Calculated properties

We ran SevenNet-l3i5 (machine-learned potential) on In2GaAlSb4 (Pmm2) and found that its lowest optical phonon at the zone centre (negative if imaginary) is 36.39 cm⁻¹.
We ran PET-OMat-S (machine-learned potential) on NdFeCuSi3 (neodymium iron copper silicide) (P-6m2) and found that its lowest optical phonon at the zone centre (negative if imaginary) is 123.5 cm⁻¹.
When InAlO3 (indium aluminum oxide) (R3m) is calculated with SevenNet-l3i5+D3(BJ) (machine-learned potential), the lowest optical phonon at the zone centre (negative if imaginary) is 175.0 cm⁻¹.
We ran GGA-PBE on a 2D form of Hf2SSe3 (ε_biax = +6% in plane) and found that its lowest optical phonon at the zone centre (negative if imaginary) is 31.84 cm⁻¹.
When Sr4HgSnS6 (strontium mercury tin sulfide) (P-3m1) is calculated with PET-OMat-S (machine-learned potential), the lowest optical phonon at the zone centre (negative if imaginary) is 17.18 cm⁻¹.
We ran GGA-PBEsol on SrCa3F8 (strontium calcium fluoride) (Pm-3m) (uniaxial [111] strain of +2%) and found that its lowest optical phonon at the zone centre (negative if imaginary) is 109.7 cm⁻¹, its mean electronic relative permittivity is 2.303, its long-wavelength refractive index (mean over directions) is 1.518 and its birefringence (extraordinary less ordinary index) is -0.004.
We ran GGA-PBE on intermetallic WMo (Cmmm) (-3.6% biaxial strain parallel to (001), zero out-of-plane strain) and found that its lowest optical phonon at the zone centre (negative if imaginary) is 154.5 cm⁻¹.
When intermetallic Fe5Mo3 (Im-3m) is calculated with EAM (force field), the lowest optical phonon at the zone centre (negative if imaginary) is 123.2 cm⁻¹.
We ran PET-OMAD-S (machine-learned potential) on B4 magnesia (-1% equibiaxial strain in (10-10)) and found that its lowest optical phonon at the zone centre (negative if imaginary) is 185.2 cm⁻¹.
We ran GGA-PBEsol on Rb4PtPdC4 (rubidium platinum palladium carbide) (P-3m1) (+3% biaxial strain parallel to (0001), zero out-of-plane strain) and found that its lowest optical phonon at the zone centre (negative if imaginary) is 32.06 cm⁻¹.
We ran MACE-MPA-0 (machine-learned potential) on bismuth scandium oxide (P4mm) (under 8 GPa) and found that its lowest optical phonon at the zone centre (negative if imaginary) is -112.4 cm⁻¹.
When WMoS4 (P-6m2) is calculated with PBE+D3(BJ), the lowest optical phonon at the zone centre (negative if imaginary) is 33.85 cm⁻¹, the mean electronic relative permittivity is 12.17 and the long-wavelength refractive index (mean over directions) is 3.489.
We ran GGA-PBE on hexagonal La2O3 (P-3m1) and found that its lowest optical phonon at the zone centre (negative if imaginary) is 97.67 cm⁻¹ and its mean electronic relative permittivity is 4.754. When it is measured, the electronic permittivity is 4 (refractive index squared).
When GeSi2 (I-4m2) (-0.5% biaxial strain in the (001) plane) is calculated with DFT-LDA, the lowest optical phonon at the zone centre (negative if imaginary) is 93.61 cm⁻¹.
When cubic Laves phase Pd2Sr is calculated with r²SCAN, the lowest optical phonon at the zone centre (negative if imaginary) is 80.90 cm⁻¹.
We ran SevenNet-l3i5 (machine-learned potential) on FeCoNi2B4 (Pm) and found that its lowest optical phonon at the zone centre (negative if imaginary) is 128.3 cm⁻¹.
We ran GGA-PBE on Zr4Co4BiSb3 (zirconium cobalt bismuth antimonide) (P-43m) and found that its lowest optical phonon at the zone centre (negative if imaginary) is 83.94 cm⁻¹ and its birefringence (extraordinary less ordinary index) is 0.000.
We ran GGA-PBEsol on a sheet of CaCdCl4 (on the lattice of CaZnCl4) and found that its lowest optical phonon at the zone centre (negative if imaginary) is 53.73 cm⁻¹.
We ran PET-OMat-S (machine-learned potential) on rutile-type iridium dioxide (uniaxial [110] strain of -1%) and found that its lowest optical phonon at the zone centre (negative if imaginary) is 166.8 cm⁻¹.
When TiOSe (F-43m) (at the lattice parameters of ZrOSe) is calculated with GGA-PBE, the lowest optical phonon at the zone centre (negative if imaginary) is -204.9 cm⁻¹.
When WNbSSe3 (P3m1) is calculated with GFN1-xTB (tight binding), the lowest optical phonon at the zone centre (negative if imaginary) is 13.37 cm⁻¹.
We ran GGA-PBEsol on pyrochlore ytterbium dititanate (+1.5% equibiaxial strain in (001)) and found that its lowest optical phonon at the zone centre (negative if imaginary) is -53.75 cm⁻¹, its mean electronic relative permittivity is 6.034, its long-wavelength refractive index (mean over directions) is 2.456 and its birefringence (extraordinary less ordinary index) is -0.020.
We ran GGA-PBE on Zn2Cd2Se3Te (Pmm2) (+3.6% shear deformation between [001] and [010]) and found that its lowest optical phonon at the zone centre (negative if imaginary) is 38.32 cm⁻¹.
We ran rigid-ion Morse (force field) on Mg5Zn2O7 (magnesium zinc oxide) (I4/mmm) and found that its lowest optical phonon at the zone centre (negative if imaginary) is 90.24 cm⁻¹.